DFT results

When a V_Sc (q = 0) center in intermetallic Sc₂IrCo (No. 123) (32-site supercell) is calculated with DFT (PBEsol) (remark: doubtful), the M_tot per cell is 0.000 Bohr magnetons.

When a v_S (q = 0) center (3-fold site) in sodium niobium vanadium sulfide (Na₂NbVS₄) (No. 187) (32-site supercell) is calculated with DFT (r2SCAN) (remark: doubtful: the moment doesn't fit the electron count, so bands are partly filled on this k-mesh), the M_tot per cell is 4.75 Bohr magnetons and the largest single-site spin moment (m_max) is 1.884 Bohr magnetons.